Calculated properties

Formula, Functional, "Ta-P distance (new bond, first product) [Å]", Ta–P Mayer bond order in the first product (new bond), Hirshfeld charge q(Ta) in the first product [e], H–Cl internuclear separation for the new bond in the second-listed product [Å], Mayer bond order of the second product's new hydrogen–chlorine bond
the gas-phase protolysis Ta(CH3)3Cl2 + PH3 → Ta(CH3)3(PH2)Cl + HCl, ωB97X-D3(BJ), 2.52, 1.06, 0.65, 1.28, 0.99